DFT results

| Crystal | Symmetry | System | Functional | ε<sub>∞</sub> used in AMSET |
|---|---|---|---|---|
| Ba<sub>3</sub>Bi<sub>4</sub> | Fdd2, No. 43 | temperature: 300, bands: hse06, carriers: holes, doping: 19 | perturbation theory (r2SCAN) | 14.5 |
| ScSbTe<sub>3</sub> | R3m, No. 160 | temperature: 600, bands: hse06, carriers: holes, doping: 19 | perturbation theory (r2SCAN) | 18.0 |
| gallium monoxide (GaO) | Pbca, No. 61 | temperature: 300, bands: hse06, carriers: electrons, doping: 19 | perturbation theory (r2SCAN) | 4.2 |
| shandite-type Co<sub>3</sub>InSnS<sub>2</sub> | - | - | perturbation theory (r2SCAN) | 30.4 |
| Ge2TeSe | R3m | temperature: 900, bands: hse06, carriers: electrons, doping: 19 | perturbation theory (r2SCAN) | 29.6 |
| BiCuOSe | P4/nmm | temperature: 600, bands: hse06, carriers: holes, doping: 19 | perturbation theory (r2SCAN) | 12.6 |
| TaCu3Po4 | Fmm2 | - | perturbation theory (r2SCAN) | 11.1 |
| InGaTe<sub>2</sub> | Pm, No. 6 | - | perturbation theory (r2SCAN) | 8.6 |
| K2PbUO6 | Fm-3m | temperature: 900, bands: hse06, carriers: electrons, doping: 19 | perturbation theory (r2SCAN) | 5.1 |
| Se<sub>11</sub>S | C2, No. 5 | - | perturbation theory (r2SCAN) | 10.0 |
| AgAu<sub>2</sub>Ge<sub>2</sub>Si<sub>3</sub>P<sub>6</sub> | I-42m, No. 121 | temperature: 900, bands: hse06, carriers: holes, doping: 19 | perturbation theory (r2SCAN) | 19.1 |
| Sr<sub>2</sub>BiI | R-3m, No. 166 | temperature: 900, bands: hse06, carriers: electrons, doping: 19 | perturbation theory (r2SCAN) | 6.3 |
| AgAuAs2Te2 | C2 | - | perturbation theory (r2SCAN) | 23.9 |